First-principles data

| Crystal | System | Functional | Remark | Result |
|---|---|---|---|---|
| Zr₂Al₂O₇ glass | reaction Zr-O + HCl → Zr-Cl + H-O of one molecule with one Zr-O bond, at one typical 2.32 Å bond of the attacked ZrO8 unit, leaving-group O attached to 2 Al and 2 Zr, its other bonds at 95°, 97° and 107° to this one | PBE0-D3(BJ) on r2SCAN+rVV10 geometries | the same calculation in r2SCAN+rVV10 missed its lab check on reaction energies; a learned potential made the glass; other bonds change too; the search is unsure in glasses with a metal; the molecule falls apart with no barrier; the attacked bond doesn't fully break | reaction energy relative to the gas-phase molecule and the pristine glass (negative = exothermic) 1.62 eV |
| α-AlF3(11-20) | ligand transfer F* + SiHCl(CH3)2 → Cl* + SiHF(CH3)2, which hands Cl to a top Al atom (originally bonded to 5 F), 1.39 nm² cell | ωB97M-V//r2SCAN+rVV10 | not checked against measurements; the ligand ends on another atom | energy change from the most tightly bound state found to the separated products 1.42 eV |
| Ta₃N₅ glass | reaction Ta-N + NH3 → Ta-NH2 + H-N of one molecule with one Ta-N bond, one typical site with d(Ta–N) = 2.06 Å, CN(attacked Ta) = 5 N, CN(leaving N) = 4 Ta, ∠Ta–N–Ta = 100°, 112° and 134° to this bond | PBE0-D3(BJ) on r2SCAN+rVV10 geometries | the same calculation in r2SCAN+rVV10 missed its lab check on reaction energies; a learned potential made the glass; other bonds change too; the search is unsure in glasses with a metal; the attacked bond doesn't fully break | reaction energy relative to the gas-phase molecule and the pristine glass (negative = exothermic) 1.30 eV |
| breakup of surface-bound SiBrN(CH₃)₂ into surface-bound SiN(CH₃)₂ and Br fragments on (021)-oriented, Si-terminated C49 TiSi₂ (crystal axes chosen so that a < c < b) | - | optB88-vdW//rev-vdW-DF2 | not checked against measurements | reaction energy E_rxn, non-interacting separate adsorbates -0.47 eV |
| SiH₃CH₃* → CH₃* + SiH₃* on the Ni/Si-terminated NiSi(111) surface with 0.6 iPr-dad nm⁻² preadsorbed | 1.54 nm² cell, iPr-dad: 1,4-diisopropyl-1,4-diazabutadiene | r2SCAN+rVV10//rev-vdW-DF2 | not checked against measurements; an adsorbed state may be short-lived | reaction energy E_rxn, non-interacting separate adsorbates -1.41 eV |
| reaction Al(Me-amd)I* → AlI* + Me-amd* on Al/Cu-terminated η2-CuAl(001) (axes b < c < a) | Me-amd: N,N'-dimethylacetamidinate | r2SCAN+rVV10//rev-vdW-DF2 | this method puts whole depositions too far uphill | reaction energy E_rxn, non-interacting separate adsorbates 0.50 eV |
| otherwise clean GaN(10-10) | reaction H2O(g) + C2H5* → OH* + C2H6(g) (exchange with a surface group; the molecule's H atom bonds to the surface group's C atom, and the rest of the molecule stays on the surface) at a surface Ga atom, a neighbouring N bears H, 1.32 nm² cell | rev-vdW-DF2//r2SCAN+rVV10 | not checked against measurements | E(separated products) − E(separated reactants) -0.70 eV |
| PCH₃* → CH₃* + P* step on a θ-CuAl₂(101) slab with mixed Al/Cu termination | - | r2SCAN+rVV10//rev-vdW-DF2 | not checked against measurements | reaction energy E_rxn, non-interacting separate adsorbates -0.17 eV |
| the reaction HCHO* → HCO* + H* on Ru(0001) precovered with 2.5 acac per nm² | 1.59 nm² cell, acac: acetylacetonate | optB88-vdW//rev-vdW-DF2 | not checked against measurements; an adsorbed state may be short-lived | reaction energy E_rxn, non-interacting separate adsorbates -0.55 eV |
| N₂H₄* dissociation to NH₂NH* + H* on Cl/Rh(211) with 5.6 Cl atoms/nm² | in-plane cell area 1.07 nm² | rev-vdW-DF2 | not checked against measurements | reaction energy E_rxn, non-interacting separate adsorbates 0.22 eV |
| (100) facet of LiF | ligand transfer F* + GaCl3 → Cl* + GaFCl2, which hands Cl to a top Li atom (originally bonded to 5 F), surface area of 1.18 nm² per cell | r2SCAN+rVV10 | not checked against measurements; the product has a lower form | energy of reaction between the separated reactants and the separated products 2.34 eV |
| breakdown of CHCH(CH)O already adsorbed on iridium (100) into CHCHO* and CH* | - | optB88-vdW//rev-vdW-DF2 | not checked against measurements | reaction energy E_rxn, non-interacting separate adsorbates -1.19 eV |